| crystal | space group | method | result |
|---|---|---|---|
| ordered HgTe₀.₂₅S₀.₇₅ | No. 31 | r²SCAN+rVV10 | Hg 5d contribution to N(EF) in states per eV per Hg atom 0.001; Te 5s contribution to N(EF) in states per eV per Te atom 0.00; Te 5p contribution to N(EF) in states per eV per Te atom 0.009; S 3p contribution to N(EF) in states per eV per S atom 0.006 |
| LaRh₃Sn₂ | No. 74 | r²SCAN | zz component of the La electric-field-gradient tensor in its principal axis system 9.97 ×10²¹ V/m²; asymmetry parameter of the electric field gradient at La 0.55; size of the La NMR quadrupolar coupling CQ 49.7 MHz; highest zero-field quadrupole resonance frequency of the La nuclei 10.3 MHz; zz component of the Sn electric-field-gradient tensor in its principal axis system -12.8 ×10²¹ V/m²; asymmetry parameter of the electric field gradient at Sn 0.51 |
| CaCo₄In₆ | No. 121 | r²SCAN | size of the Co NMR quadrupolar coupling CQ 31.4 MHz; highest zero-field quadrupole resonance frequency of the Co nuclei 6.27 MHz |
| SrPdZn₂Si | No. 44 | r²SCAN | CIELAB lightness 82; CIELAB red-green coordinate a* -2; color parameter b* 3; C* value in CIELAB color space 3 |